DFT results

* sodium zirconium nitride NaZr2N3 (#71): r2SCAN ε_∞ 8.79, frequency of the softest optical mode at the Brillouin-zone center 137 cm-1, highest optical phonon frequency for q → 0 including the nonanalytic term 651 cm-1, average frequency of the IR-active modes 155 cm-1
* Pt2SSe (#115): r2SCAN ε_∞ 13.52, frequency of the softest optical mode at the Brillouin-zone center 100 cm-1, highest optical phonon frequency for q → 0 including the nonanalytic term 428 cm-1